First-principles data

[r²SCAN+D3(BJ)] Nb3TeCl7 (space group P-3m1), sheet, 1 layer: CBM effective mass = 2.29 m_0
[DFT (PBEsol)] Co₂AuCuSn₄ (space group P3̄m1, no. 164): cell volume per atom = 18.1 Å^3/atom
[optPBE-vdW] VCu2, (101) film, about 10 Å thick ({331} on the underlying cubic axes), with Au for the outermost Cu: work function φ = 4.97 eV
[BLYP] WMoGe₄ (space group Cmmm, no. 65), neutral W vacancy defect, 36-atom host supercell: electronic density of states near the Fermi level (within about 0.4 eV) = 0.232 states/eV per atom
[vdW-DF3-opt1] Ca3YAu4 (space group Im-3m), Na substituting for Ca, 1 in 12: electronic density of states near the Fermi level (within about 0.4 eV) = 0.620 states/eV per atom
[vdW-DF-C09] CdIrSn2 (space group Cmcm) (remark: doubtful: it includes the strain energy of another functional's geometry): E_f = -0.13 eV/atom
[HSEsol] Cs₂Zn₂STe₂(1 1 0) surface (space group C2/m, no. 12), 8.2 Å thick layer: calculated smallest valence-to-conduction band gap at the same k-point = 2.972 eV
[DFT (PBEsol)] MoMnGaC(112̄0) surface (space group P3̄m1, no. 164), 5.9 Å thick layer: surface energy γ = 2.44 J/m2
[HSE06 hybrid DFT] Rb₃LuF₆ (space group C2/m, no. 12): calculated smallest valence-to-conduction band gap at the same k-point = 7.954 eV
[vdW-DF2] Sn₃Ge₂SiC₂ (space group Pm, no. 6) (remark: doubtful: it includes the strain energy of another functional's geometry): E_f = 0.68 eV/atom
[r2SCAN meta-GGA] Ba2NbO4 (space group I4/mmm), (001) surface, 6.6 Å film: mean nearest-neighbour (NN) spacing = 2.246 Å, separation of the film's two opposite outermost atomic planes = 3.976 Å, closest atom–atom distance = 1.967 Å
[DFT (PBEsol)] Fr₂SnI₄, film, in (100) orientation,, thickness t ≈ 9 Å (ordered-cell indices), Br substitution at the outermost I sites: electron affinity = 3.28 eV
[r2SCAN meta-GGA] KY₂MnO₅ (space group Immm, no. 71): E_f = -3.01 eV/atom
[HISS] PbSnSSe (space group Pm, no. 6), 2D form, 1-layer: calculated smallest valence-to-conduction band gap at the same k-point = 1.823 eV
[vdW-DF-cx] ScZr₄Cu(1 1 0) surface (space group P4/mmm, no. 123), 6.7 Å thick layer: calculated electronic band gap = 0.00 eV
[r2SCAN meta-GGA] Sc₆P₃As₂Sb (space group P1̄, no. 2), Hf substituting for Sc (next to 2 As, 3 P and 1 Sb), 1 of 18 replaced: electronic density of states near the Fermi level (within about 0.4 eV) = 0.152 states/eV per atom
[HSE06 hybrid DFT] SrCd₂(1 1 0) surface (space group Imma, no. 74), 4.3 Å thick layer: work function φ = 2.88 eV
[HISS] InGa₇N₇As (space group Pm, no. 6): electronic density of states near the Fermi level (within about 0.4 eV) = 0.036 states/eV per atom
[HSE06 hybrid DFT] MnV₂WO₈ (space group Cmmm, no. 65): net magnetic moment μ = 0.58 μB/atom
[HSE06 hybrid DFT] CaZnGe (space group P31m): electronic density of states near the Fermi level (within about 0.4 eV) = 0.090 states/eV per atom
[HSE06 hybrid DFT] BaPd₂Bi₃ (space group R3̄m, no. 166), neutral H in an interstitial position, 24-atom cell, μi = μi(pure element) (remark: doubtful: it includes the strain energy of another functional's geometry): E_f = 1.49 eV
[HISS] Pt₃Ag(112̄0) surface (space group R3̄m, no. 166), 8.3 Å thick layer (remark: doubtful: it includes the strain energy of another functional's geometry): surface energy γ = 1.87 J/m2
[DD-r²SCANH] ScInO₃ (space group R3, no. 146), neutral In vacancy defect (site 2 of 2), 40-atom host supercell: calculated ε(lowest unoccupied) − ε(highest occupied) = 3.386 eV, total spin magnetic moment of the cell = 3 Bohr magnetons, largest single-site spin moment (m_max) = 0.861 Bohr magnetons
[DFT (PBEsol)] RhCo2NiAg2 (space group P1): E_f = 0.24 eV/atom
[DFT (PBEsol)] Ni₇In₃(0 1 0) surface (space group C2/m, no. 12), 5.7 Å thick layer: electronic density of states near the Fermi level (within about 0.2 eV) = 1.188 states/eV per atom
[DFT (PBEsol)] V₂Ni₃(0 0 1) surface (space group Cmcm, no. 63), 6.1 Å thick layer: surface energy γ = 2.56 J/m2
[DFT-LDA] Ti3Mo2Al (space group P4/mmm), (101) surface, 12.1 Å film (remark: doubtful: it includes the strain energy of another functional's geometry): surface energy γ = 2.60 J/m2
[HSE06 hybrid DFT] CaLa₂Pt₂(1 0 1) surface (space group P4/mbm, no. 127), 14.4 Å thick layer: calculated electronic band gap = 0.00 eV
[r2SCAN meta-GGA] Ta3W12Mo (space group C2/m), Zr substituting for W (site 5 of 6), 1 in 36: cell parameter a = 7.809 Å, unit-cell parameter b = 4.512 Å, length of lattice vector c = 15.01 Å, mean dopant–neighbour distance over the 8 closest atoms = 2.817 Å, relative change in volume per atom = 0.565 %
[SevenNet-0 (machine-learned potential)] AlB₂(112̄0) surface (space group P6/mmm, no. 191), 7.5 Å thick layer: surface energy γ = 1.49 J/m2
[DFT (PBEsol)] Hf₂CrIn (space group P4/mmm, no. 123) (remark: without LO-TO splitting): highest optical phonon frequency at Γ = 206 cm⁻¹
[M06-SX] SrCaIn2Al2Te5Se3 (space group P1) (remark: doubtful: it includes the strain energy of another functional's geometry): formation energy referenced to the P422 phases of SrCaIn₂Al₂Te₈ and SrCaIn₂Al₂Se₈ = 19.17 meV atom⁻¹